F on O's site in amorphous InGaZnO4 of low density (5.24 g/cm³), at an O site originally bonded to Ga at 1.83 Å, Zn at 1.98 Å, In at 2.05 Å, Fermi level at the conduction band minimum, against ½F2 and ½O2 | HISS (remark: a learned potential made the glass; not checked against measurements; one site in one model; includes a lasting rearrangement of the glass) | formation energy (charge -1): -0.55 eV
clean molybdenum (110) surface, reaction Hf(NMe2)4 → Hf(NMe2)3* + NMe2* (Hf(NMe2)4 = tetrakis(dimethylamido)hafnium) at a full inhibitor layer of acetylacetone (enol) (bound by Hacac → C5H7O2* + ½ H2; 3.3 per nm²), less one molecule per cell,, supercell area 1.54 nm², p$_{gas}$ = 10 Pa | transition-state theory on optB88-vdW//r2SCAN+rVV10 (remark: not checked against measurements; an unconfirmed saddle; with estimated vibrations) | log10 of the rate constant of the reaction from the adsorbed state in s⁻¹ (250 °C): -3.6